Crystal, Case, Functional, Remark, "EB(Pt 4f7/2) (EF = 0, calibrated to one experimental line) [eV]", Pt 4f7/2 relative binding energy (substrate line set to zero) [eV]
clean Pt(111), "surface Pt atom (bonded to H and 9 Pt, and to C of the adsorbate; 0.2 Å above the adsorbate-free surface's top heavy atom) beside reacted dicobalt hexacarbonyl tert-butylacetylene (split into C12H9Co2O6 (on Pt) and H (on Pt)), adsorbate coverage of 0.94 per nm²", PBEsol ΔSCF on r²SCAN+rVV10 geometries, "its lab check passed, but had no case like this; other products may be lower", 71.28, 0.22